First-principles data

| Formula | Space group | Method | Result |
|---|---|---|---|
| KCu2TaS4 | Ama2 | HSE06 | theoretical band gap 3.0 eV |
| Cs3Rh6Bi2As4 | I4mm, #107 | r2SCAN | mean atomic volume 26 Å3/atom |
| InAlSi2Te6 | R3 | r2SCAN+rVV10 | electron effective mass m* 0.43 m_e |
| LiTl2Bi | Fm-3m, #225 | r2SCAN | D_calc 8.98 g/cm^3; decomposition energy ΔE_d (compound minus competing phases) 112 meV/atom; cohesive energy (E_coh) 2.13 eV/atom; N(E_F) 0.08 per eV per atom |